Crystal; Symmetry; Method; Density of states within about 0.4 eV of the Fermi level [states/eV per atom]
YNi4Ga6; P-6m2, No. 187; BEEF-vdW; 0.387